First-principles data

ZrRh3Ge2 (P63/mmc) by r2SCAN meta-GGA → E_f -0.81 eV per atom
triclinic CNS2F5 (#2), (011)-oriented surface by r2SCAN+rVV10 → surface formation energy 0.10 J m⁻²
triclinic Dy2CuGe4O12 (#2) by r2SCAN meta-GGA → mass density 5.78 g/cm^3, E_hull (compound itself excluded from the hull) 24 meV per atom
rhombohedral Pd3Se8 (palladium selenide) (#148) by r2SCAN meta-GGA → calculated energy band gap 0.00 eV
Ca3MgO4 (Cmmm) by derived from diffusion Monte Carlo on cohesion (with LDA's fixed nodes) and from the RPA on formation and cohesion (on r2SCAN's orbitals) → RPA underestimation of the cohesive energy 0.29 eV per atom
cubic Cs2LiSbCl6 (#225), (111)-oriented surface by r2SCAN meta-GGA → surface formation energy 0.14 J m⁻²
triclinic Li2SbSe3 (#2) by r2SCAN meta-GGA → mean atomic volume 24.9 Å³ per atom
wurtzite MgSe (#186) by DD-r2SCANH with spin-orbit coupling → calculated energy band gap 4.50 eV [experiment: MgSe (zinc blende, F-43m): band gap = 4.05 eV (300 K)]
monoclinic TiTe3 (titanium telluride) (#11), (10-2)-oriented surface by r2SCAN+rVV10 → surface formation energy 0.26 J m⁻²
trigonal Ti6O (titanium oxide) (#162) by the RPA on the bulk modulus (on r2SCAN's orbitals) → random phase approximation (RPA) bulk modulus B 136 GPa
Sc4SbTe3 (I4/mmm), (100) surface by r2SCAN+rVV10 → workfunction 3.27 eV
low-temperature orthorhombic La2NiO4 by r2SCAN+U → modulus of elasticity in shear 70.3 GPa, elastic modulus (E) 181 GPa